First-principles data

WO2 (space group Fm-3m) by r2SCAN+rVV10 (remark: doubtful: it includes the strain energy of another functional's geometry) => energy relative to the R3m structure 484.9 meV/atom
As2 Ga5 P3 (space group C2, No. 5) by HSEsol => onset of strong absorption (10 per μm) 2.972 eV, reflectance at 589 nm 31.51 %, refractive index at 589 nm 3.559, extinction coefficient at 589 nm 0.028, refractive index at 193 nm 2.006, extinction coefficient at 193 nm 2.899